DFT results

Compound  System  Theory  Remark  Imaginary vibrational wavenumber of the boron atom in a frozen host matrix, lowest of three modes [cm^-1]  Middle of the three B normal-mode frequencies in a rigid host [cm^-1]  Frequency of the highest of three localized B vibrations with the host held fixed [cm^-1]
an extra B atom in amorphous WN  in one cell, at the highest saddle of the easiest endless path, with nearby atoms N 1.48, N 1.50, W 2.14, W 2.31, W 2.60 Å away  r²SCAN  a learned potential made the glass  206  614  936